Calculated properties

Within optB88-vdW//rev-vdW-DF2, SiCl3I(ads) on IrSi(011) (b < a < c setting) with outermost Si layer (remark: the same calculation in rev-vdW-DF2 missed its lab check on binding energies) is found to have a harmonic-oscillator adsorption free energy at 10 Pa, 200 °C of 0.57 eV, a harmonic-oscillator adsorption free energy at 10 Pa, 300 °C of 0.82 eV and a harmonic-oscillator adsorption free energy at 10 Pa, 400 °C of 1.07 eV.

Within optB88-vdW//rev-vdW-DF2, EtCpH adsorbed on Al/Co-terminated CoAl(110) (EtCpH: 1-ethylcyclopentadiene) (remark: the same calculation in rev-vdW-DF2 missed its lab check on binding energies) is found to have a harmonic-oscillator adsorption free energy at 10 Pa, 200 °C of -0.37 eV, a harmonic-oscillator adsorption free energy at 10 Pa, 300 °C of -0.06 eV and a harmonic-oscillator adsorption free energy at 10 Pa, 400 °C of 0.24 eV.

CH2CF2 on the (111) surface of iridium was studied in RPBE//rev-vdW-DF2 (remark: the same calculation in rev-vdW-DF2 missed its lab check on binding energies), where its harmonic-oscillator adsorption free energy at 10 Pa, 200 °C equals 0.74 eV, its harmonic-oscillator adsorption free energy at 10 Pa, 300 °C equals 1.01 eV and its harmonic-oscillator adsorption free energy at 10 Pa, 400 °C equals 1.27 eV.

Within rev-vdW-DF2, BI3 on the (321) surface of molybdenum (remark: this method missed its lab check on binding energies; an adsorbate has partly split; some starts fell apart, so it may be short-lived) is found to have a harmonic-oscillator adsorption free energy at 10 Pa, 200 °C of -1.12 eV, a harmonic-oscillator adsorption free energy at 10 Pa, 300 °C of -0.87 eV and a harmonic-oscillator adsorption free energy at 10 Pa, 400 °C of -0.63 eV.

Within RPBE//rev-vdW-DF2, AlH3 adsorbed on W(110) (remark: the same calculation in rev-vdW-DF2 missed its lab check on binding energies) is found to have a harmonic-oscillator adsorption free energy at 10 Pa, 200 °C of -1.86 eV, a harmonic-oscillator adsorption free energy at 10 Pa, 300 °C of -1.62 eV and a harmonic-oscillator adsorption free energy at 10 Pa, 400 °C of -1.39 eV.

Within rev-vdW-DF2, CH3CH2CH2CH3 adsorbed on Al-terminated theta-CuAl2(001) (remark: this method missed its lab check on binding energies) is found to have a harmonic-oscillator adsorption free energy at 10 Pa, 200 °C of 0.75 eV, a harmonic-oscillator adsorption free energy at 10 Pa, 300 °C of 0.97 eV and a harmonic-oscillator adsorption free energy at 10 Pa, 400 °C of 1.19 eV.

Within optB88-vdW//rev-vdW-DF2, MoBr3 adsorbed on Si-terminated t-MoSi2(112) (remark: the same calculation in rev-vdW-DF2 missed its lab check on binding energies) is found to have a harmonic-oscillator adsorption free energy at 10 Pa, 200 °C of -3.50 eV, a harmonic-oscillator adsorption free energy at 10 Pa, 300 °C of -3.20 eV and a harmonic-oscillator adsorption free energy at 10 Pa, 400 °C of -2.91 eV.

N2 adsorbed on Si-terminated ZrSi2(021) (axes c < a < b) was studied in optB88-vdW//rev-vdW-DF2 (remark: the same calculation in rev-vdW-DF2 missed its lab check on binding energies), where its harmonic-oscillator adsorption free energy at 10 Pa, 200 °C equals 0.71 eV, its harmonic-oscillator adsorption free energy at 10 Pa, 300 °C equals 0.92 eV and its harmonic-oscillator adsorption free energy at 10 Pa, 400 °C equals 1.14 eV.

N2H4 adsorbed on Ru(0001) was studied in rev-vdW-DF2 (remark: this method missed its lab check on binding energies), where its harmonic-oscillator adsorption free energy at 10 Pa, 200 °C equals -0.45 eV, its harmonic-oscillator adsorption free energy at 10 Pa, 300 °C equals -0.19 eV and its harmonic-oscillator adsorption free energy at 10 Pa, 400 °C equals 0.06 eV.

Within r²SCAN+rVV10//rev-vdW-DF2, P(CH3)3 adsorbed on Cu(111) (remark: the same calculation in rev-vdW-DF2 missed its lab check on binding energies) is found to have a harmonic-oscillator adsorption free energy at 10 Pa, 200 °C of -0.52 eV, a harmonic-oscillator adsorption free energy at 10 Pa, 300 °C of -0.27 eV and a harmonic-oscillator adsorption free energy at 10 Pa, 400 °C of -0.03 eV.

Within rev-vdW-DF2, PF3 adsorbed on Ni-terminated δ-Ni2Si(100) (axes b < a < c) (remark: this method missed its lab check on binding energies) is found to have a harmonic-oscillator adsorption free energy at 10 Pa, 200 °C of -0.37 eV, a harmonic-oscillator adsorption free energy at 10 Pa, 300 °C of -0.13 eV and a harmonic-oscillator adsorption free energy at 10 Pa, 400 °C of 0.12 eV.

Within rev-vdW-DF2, CH3NH2 on (010)-oriented ScSi with a mixed Sc/Si terminating layer (crystal axes chosen so that c < a < b) (remark: this method missed its lab check on binding energies; the program warned about an electronic state) is found to have a harmonic-oscillator adsorption free energy at 10 Pa, 200 °C of 0.02 eV, a harmonic-oscillator adsorption free energy at 10 Pa, 300 °C of 0.25 eV and a harmonic-oscillator adsorption free energy at 10 Pa, 400 °C of 0.48 eV.

CH3 adsorbed on IrAl(110) exposing both Al and Ir atoms was studied in RPBE//rev-vdW-DF2 (remark: the same calculation in rev-vdW-DF2 missed its lab check on binding energies), where its harmonic-oscillator adsorption free energy at 10 Pa, 200 °C equals -0.39 eV, its harmonic-oscillator adsorption free energy at 10 Pa, 300 °C equals -0.17 eV and its harmonic-oscillator adsorption free energy at 10 Pa, 400 °C equals 0.05 eV.

surface-bound AlH2Cl on aluminum-terminated RuAl(100) was studied in r²SCAN+rVV10//rev-vdW-DF2 (remark: the same calculation in rev-vdW-DF2 missed its lab check on binding energies), where its harmonic-oscillator adsorption free energy at 10 Pa, 200 °C equals -1.36 eV, its harmonic-oscillator adsorption free energy at 10 Pa, 300 °C equals -1.09 eV and its harmonic-oscillator adsorption free energy at 10 Pa, 400 °C equals -0.83 eV.

AlCpI2 adsorbed on Al-terminated Al3Ta(110) was studied in optB88-vdW//rev-vdW-DF2 (remark: the same calculation in rev-vdW-DF2 missed its lab check on binding energies), where its harmonic-oscillator adsorption free energy at 10 Pa, 200 °C equals -1.18 eV, its harmonic-oscillator adsorption free energy at 10 Pa, 300 °C equals -0.89 eV and its harmonic-oscillator adsorption free energy at 10 Pa, 400 °C equals -0.61 eV.

surface-bound Co(CH2CHCH2)(CO)3 on silicon-terminated CoSi2(111) was studied in rev-vdW-DF2 (remark: this method missed its lab check on binding energies; an adsorbed state has a lower form, perhaps behind a barrier), where its harmonic-oscillator adsorption free energy at 10 Pa, 200 °C equals 0.77 eV, its harmonic-oscillator adsorption free energy at 10 Pa, 300 °C equals 1.03 eV and its harmonic-oscillator adsorption free energy at 10 Pa, 400 °C equals 1.29 eV.

CH3OH on the (0001) surface of cobalt was studied in r²SCAN+rVV10//rev-vdW-DF2 (remark: the same calculation in rev-vdW-DF2 missed its lab check on binding energies), where its harmonic-oscillator adsorption free energy at 10 Pa, 200 °C equals 0.46 eV, its harmonic-oscillator adsorption free energy at 10 Pa, 300 °C equals 0.69 eV and its harmonic-oscillator adsorption free energy at 10 Pa, 400 °C equals 0.91 eV.

ZnCl2 on the (111) surface of nickel was studied in RPBE//rev-vdW-DF2 (remark: the same calculation in rev-vdW-DF2 missed its lab check on binding energies; some starts fell apart, so it may be short-lived), where its harmonic-oscillator adsorption free energy at 10 Pa, 200 °C equals 0.59 eV, its harmonic-oscillator adsorption free energy at 10 Pa, 300 °C equals 0.82 eV and its harmonic-oscillator adsorption free energy at 10 Pa, 400 °C equals 1.04 eV.

TiCl3 on Si-terminated TiSi(210) (b < c < a setting) was studied in rev-vdW-DF2 (remark: this method missed its lab check on binding energies), where its harmonic-oscillator adsorption free energy at 10 Pa, 200 °C equals -1.79 eV, its harmonic-oscillator adsorption free energy at 10 Pa, 300 °C equals -1.50 eV and its harmonic-oscillator adsorption free energy at 10 Pa, 400 °C equals -1.22 eV.

surface-bound CH4 on aluminum-terminated Al3Ti(110) was studied in rev-vdW-DF2 (remark: this method missed its lab check on binding energies), where its harmonic-oscillator adsorption free energy at 10 Pa, 200 °C equals 0.68 eV, its harmonic-oscillator adsorption free energy at 10 Pa, 300 °C equals 0.83 eV and its harmonic-oscillator adsorption free energy at 10 Pa, 400 °C equals 0.98 eV.

Within optB88-vdW//rev-vdW-DF2, CH4 on the (211) surface of rhodium (remark: the same calculation in rev-vdW-DF2 missed its lab check on binding energies) is found to have a harmonic-oscillator adsorption free energy at 10 Pa, 200 °C of 0.64 eV, a harmonic-oscillator adsorption free energy at 10 Pa, 300 °C of 0.81 eV and a harmonic-oscillator adsorption free energy at 10 Pa, 400 °C of 0.99 eV.

atomic Br adsorbed on Si-terminated NbSi2(10-12) was studied in RPBE//rev-vdW-DF2 (remark: the same calculation in rev-vdW-DF2 missed its lab check on binding energies), where its harmonic-oscillator adsorption free energy at 10 Pa, 200 °C equals -1.73 eV, its harmonic-oscillator adsorption free energy at 10 Pa, 300 °C equals -1.53 eV and its harmonic-oscillator adsorption free energy at 10 Pa, 400 °C equals -1.32 eV.

Within optB88-vdW//rev-vdW-DF2, CH3I adsorbed on Ti5Si3(0001) exposing both Si and Ti atoms (remark: the same calculation in rev-vdW-DF2 missed its lab check on binding energies; the program warned about an electronic state; some starts fell apart, so it may be short-lived) is found to have a harmonic-oscillator adsorption free energy at 10 Pa, 200 °C of -0.13 eV, a harmonic-oscillator adsorption free energy at 10 Pa, 300 °C of 0.09 eV and a harmonic-oscillator adsorption free energy at 10 Pa, 400 °C of 0.30 eV.

CH3F on Ru/Si-terminated RuSi(110) (CsCl prototype) was studied in r²SCAN+rVV10//rev-vdW-DF2 (remark: the same calculation in rev-vdW-DF2 missed its lab check on binding energies), where its harmonic-oscillator adsorption free energy at 10 Pa, 200 °C equals 0.69 eV, its harmonic-oscillator adsorption free energy at 10 Pa, 300 °C equals 0.88 eV and its harmonic-oscillator adsorption free energy at 10 Pa, 400 °C equals 1.07 eV.

Within rev-vdW-DF2, C6H6 adsorbed on the silicon-terminated (021) face of the C49 polymorph of TiSi2 (a axis shortest, b axis longest) (remark: this method missed its lab check on binding energies) is found to have a harmonic-oscillator adsorption free energy at 10 Pa, 200 °C of 0.62 eV, a harmonic-oscillator adsorption free energy at 10 Pa, 300 °C of 0.84 eV and a harmonic-oscillator adsorption free energy at 10 Pa, 400 °C of 1.06 eV.

Within r²SCAN+rVV10//rev-vdW-DF2, CH3CH(CH3)NCH2 adsorbed on Al/Ni-terminated NiAl(110) (remark: the same calculation in rev-vdW-DF2 missed its lab check on binding energies) is found to have a harmonic-oscillator adsorption free energy at 10 Pa, 200 °C of 0.00 eV, a harmonic-oscillator adsorption free energy at 10 Pa, 300 °C of 0.28 eV and a harmonic-oscillator adsorption free energy at 10 Pa, 400 °C of 0.56 eV.

SiH4 adsorbed on Si-terminated Mo5Si3(110) was studied in RPBE//rev-vdW-DF2 (remark: the same calculation in rev-vdW-DF2 missed its lab check on binding energies; some starts fell apart, so it may be short-lived), where its harmonic-oscillator adsorption free energy at 10 Pa, 200 °C equals 0.62 eV, its harmonic-oscillator adsorption free energy at 10 Pa, 300 °C equals 0.85 eV and its harmonic-oscillator adsorption free energy at 10 Pa, 400 °C equals 1.08 eV.

Within rev-vdW-DF2, CH3CCH on N-terminated ε-TaN(10-11) (remark: this method missed its lab check on binding energies) is found to have a harmonic-oscillator adsorption free energy at 10 Pa, 200 °C of -2.20 eV, a harmonic-oscillator adsorption free energy at 10 Pa, 300 °C of -1.92 eV and a harmonic-oscillator adsorption free energy at 10 Pa, 400 °C of -1.65 eV.

atomic I adsorbed on Co/Si-terminated CoSi(100) was studied in RPBE//rev-vdW-DF2 (remark: the same calculation in rev-vdW-DF2 missed its lab check on binding energies), where its harmonic-oscillator adsorption free energy at 10 Pa, 200 °C equals -1.21 eV, its harmonic-oscillator adsorption free energy at 10 Pa, 300 °C equals -1.00 eV and its harmonic-oscillator adsorption free energy at 10 Pa, 400 °C equals -0.80 eV.

the cyclo[CH(SiI3)CHCHCHCH] ring adsorbed on Si-terminated PtSi(011) (b < a < c setting) was studied in rev-vdW-DF2 (remark: this method missed its lab check on binding energies), where its harmonic-oscillator adsorption free energy at 10 Pa, 200 °C equals -0.73 eV, its harmonic-oscillator adsorption free energy at 10 Pa, 300 °C equals -0.40 eV and its harmonic-oscillator adsorption free energy at 10 Pa, 400 °C equals -0.07 eV.

Within rev-vdW-DF2, Al(N(CH3)2)2(Me-amd) adsorbed on Al/Sc-terminated Al3Sc(111) (Me-amd: N,N'-dimethylacetamidinate) (remark: this method missed its lab check on binding energies) is found to have a harmonic-oscillator adsorption free energy at 10 Pa, 200 °C of -0.11 eV, a harmonic-oscillator adsorption free energy at 10 Pa, 300 °C of 0.24 eV and a harmonic-oscillator adsorption free energy at 10 Pa, 400 °C of 0.58 eV.

Al(CH3)ClF adsorbed on Al-terminated γ-TiAl(110) was studied in r²SCAN+rVV10//rev-vdW-DF2 (remark: the same calculation in rev-vdW-DF2 missed its lab check on binding energies; the slab's lower magnetic state isn't used), where its harmonic-oscillator adsorption free energy at 10 Pa, 200 °C equals -0.68 eV, its harmonic-oscillator adsorption free energy at 10 Pa, 300 °C equals -0.40 eV and its harmonic-oscillator adsorption free energy at 10 Pa, 400 °C equals -0.14 eV.